DFT results

interstitial H near the GeO$_2$/Ge(110) interface, Δz = 2.4 Å into Ge from interface 2, 2 Ge bonded in the +1 state, 1 Ge in the -1 state; DFT-HSE06 (remark: one site in one model; shallow levels aren't counted); charge state of lowest formation energy with E$_F$ at the germanium valence band edge 1 e; q at E$_F$ = E$_{CBM}$ of Ge -1 e
germanium vacancy (V_Ge) in the vicinity of the Ge(001)-HfO$_2$ interface, 0.5 Å into the Ge from interface 1, the upper (001) face of Ge against HfO2, at a site bonded to 2 Ge + 2 O; DFT-r2SCAN (remark: one site in one model; shallow levels aren't counted; includes a wider rearrangement of the stack); charge state of lowest formation energy with E$_F$ at the germanium valence band edge 0.00 e; q at E$_F$ = E$_{CBM}$ of Ge -1 e
interstitial O near the interface of Al2O3 on Ge(001), 0.5 Å into the Ge from interface 2, the lower (001) face of Ge against Al2O3, bonded to 3 Ge at charge 0, bonded to 1 Al + 2 Ge at charge -2; TASK (remark: one site in one model; shallow levels aren't counted; includes a wider rearrangement of the stack; the defect moves or rebonds away from this site); charge state of lowest formation energy with E$_F$ at the germanium valence band edge 0.00 e; q at E$_F$ = E$_{CBM}$ of Ge -1 e